With r2SCAN, we obtain for Ga2Pd8Se [C2/m] a plasma frequency of 3.65 eV, a rms Fermi velocity of 4.49 ×10⁵ m/s, a resistivity times mean free path of 17.8 ×10⁻¹⁶ Ω m², a lowest plasma frequency of 2.95 eV, a highest plasma frequency of 4.52 eV and a resistivity times mean free path along best axis of 12.6 ×10⁻¹⁶ Ω m².
With r2SCAN+rVV10, we obtain for BeAsBr [Cmcm] a formation energy of -0.66 eV per atom.
With r2SCAN, we obtain for BaGeV2O8 [P-3] an elastic constant (C11) of 81.2 GPa, an elastic constant (C12) of -4.9 GPa, an elastic constant (C13) of 31.0 GPa, an elastic constant (C33) of 93.5 GPa, an elastic constant (C44) of 43.6 GPa and an elastic constant (C14) of 5.1 GPa.
With r2SCAN, we obtain for BiAlPd6 [P4/mmm] an absorption of a small sphere in water (400 to 700 nm) of 11 μm²/μm³ and an absorption of a small sphere in water (700 to 1350 nm) of 3.0 μm²/μm³.